DFT results

Crystal; Space group; System; Method; Remark; Result; lab value
ordered Sr0.5Ca0.5B6O4N4; Pc; -; HSE06; -; "calculated smallest direct gap 5.92 eV; ρ 2.64 g/cc; energy relative to competing phases 20 meV atom⁻¹"; -
Cu3AlTe4; Pmn21; -; r2SCAN; -; net spin moment 0.00 μB/atom; -
Gd2CF2; P-3m1; -; Boltzmann equation in r2SCAN; without scattering by spins; "lattice thermal conductivity anisotropy κ_max/κ_min at 300 K (r2SCAN) 1.5; lattice thermal conductivity along the least conductive direction at 300 K (r2SCAN) 4.34 W m⁻¹ K⁻¹; Tr(κL)/3 at 300 K from DFT (r2SCAN) and the Boltzmann transport equation 5.92 W m⁻¹ K⁻¹"; -
CuInTe2 (copper indium telluride); I-42d; temperature: 300; Boltzmann equation in PET-MAD, on a structure that the potential relaxed and DFT didn't; -; "orientationally averaged κph at T = 300 K from the BTE with MLIP force constants 8.52 W m⁻¹ K⁻¹; lattice thermal conductivity along the most conductive direction at 300 K from the Boltzmann transport equation with a machine-learned potential 8.66 W m⁻¹ K⁻¹; lattice contribution to the thermal conductivity at 300 K, minimized over direction (Boltzmann equation, ML interatomic potential) 8.26 W m⁻¹ K⁻¹; lattice thermal conductivity anisotropy ratio κ_max/κ_min at 300 K (BTE, machine-learned potential) 1.05; MLIP-BTE average κ_lat at 300 K with no isotope scattering 8.64 W m⁻¹ K⁻¹; MLIP-BTE average phonon linewidth normalized by frequency at 300 K 1.37 %"; thermal conductivity = 4.9 W/(m K) (chalcopyrite, 300 K)
LaSb2Te5; P4/nmm; -; r2SCAN; -; "current spin polarization P (majority minus minority) 0.00 %; minimum plasma energy ħω_p over all directions 1.46 eV; maximum directional plasma frequency ωp,max 8.21 eV; bulk resistivity times mean free path, ρ0λ 14.2 10⁻¹⁶ Ω m²; ρλ along the best axis 9.8 10⁻¹⁶ Ω m²; resistivity times electron mean free path along the axis where the product is largest 130.5 10⁻¹⁶ Ω m²"; -
Ag2Zn2Fe(PO4)3; Cc; -; r2SCAN+U; -; calculated smallest direct gap 1.38 eV; -
MgHg2; I4/mmm; spin-orbit: if heavy; Eliashberg theory (on r2SCAN's linear response, with PBEsol's spin-orbit correction); -; "isotropic Eliashberg Tc 1.1 K; anisotropic Eliashberg Tc (r2SCAN, with any spin-orbit correction) 1.2 K; electron-phonon coupling parameter λel-ph 0.66; logarithmic moment ω_log of the Eliashberg spectral function at the r2SCAN level, after any spin-orbit correction 5.2 meV; r2SCAN electronic specific heat coefficient γ, including any spin-orbit correction 3.14 mJ/(mol K²); r2SCAN London penetration depth λL in the clean limit, including any SOC correction 39 nm"; superconducting temperature = 4 K (tI6 (MoSi2))
ordered Ba0.5Sr0.5ZrSe0.5S2.5; Pmc21; -; r2SCANh; -; "calculated band gap in the presence of spin-orbit coupling 1.82 eV; energy relative to competing phases 26 meV atom⁻¹"; -
Sc4HfN5; Immm; -; r2SCAN; -; ΔHf -2.19 eV atom⁻¹; -
BaCaZnTe3; Pnma; -; r2SCAN; -; "shear modulus 17 GPa; Young modulus 42 GPa"; -
Co3Si8; Pm-3m; -; time-dependent r2SCAN; -; main EELS peak energy (TDDFT) 20.0 eV; -
TaMo2; P-3m1; spin-orbit: if heavy; the bands' velocities (r2SCAN, with PBEsol's spin-orbit correction); -; Drude plasma frequency from r2SCAN, SOC-corrected where applicable 7.17 eV; -
YTiN2; R-3m; -; r2SCAN; -; net spin moment 0.00 μB/atom; -
W2B (ditungsten boride); I4/mcm; -; Meep, on r2SCAN; -; "wire-grid polarizer extinction ratio at 365 nm 40.3 dB; pass-axis transmittance of the wire grid at 365 nm 63 %"; -
Ge8Se7S; P-1; -; AMSET without the carriers' screening of phonons (r2SCAN's bands fitted to HSE06's, with spin-orbit coupling); -; "POP share of the total hole scattering rate at 600 K (pure crystal) 89 %; p-type power factor anisotropy at 600 K (AMSET, best-axis peak over worst-axis value at the same doping) 2.0; AMSET best-axis power factor S²σ at optimal hole doping at 600 K 20.2 μW/(cm K²); AMSET-predicted p-type electrical conductivity at a carrier density of 10¹⁹ cm⁻³ and T = 600 K 22 S/cm; μp from AMSET at 600 K and 10¹⁹ holes/cm³ 14 cm²/(V s)"; -
MnP-type IrSi; Pnma; -; r2SCAN, harmonic; -; "minimum optical phonon frequency at q = 0 (r2SCAN, imaginary given as negative) 86 1/cm; r2SCAN maximum zone-center phonon frequency without the nonanalytic correction 435 1/cm; min. cell-doubling phonon freq. (r2SCAN, imaginary as negative) 43 1/cm; r2SCAN most negative phonon frequency (0 if no imaginary modes) 0 1/cm; phonon cutoff frequency from r2SCAN 454 1/cm; r²SCAN mean phonon frequency 237 1/cm"; -